DFT results

## Mo₃ReS₄Se₄ in Imm2, neutral Re self-interstitial, cell size N_atoms = 24
r2SCAN+rVV10 results
remark: doubtful: the cells may differ in a second way, such as a distortion that only some of them made, so their differences needn't come from the stated change
density of states N(E) averaged over approximately E_F ± 0.4 eV: 0.174 states/eV per atom

## Co₃Cu₃Al₈ in P1̄, neutral missing Co atom (13-fold site), cell size N_atoms = 28
DFT-PBEsol results
remark: doubtful: it relaxed to a cell whose proportions differ from the given one's by over 8%
density of states N(E) averaged over approximately E_F ± 0.4 eV: 0.372 states/eV per atom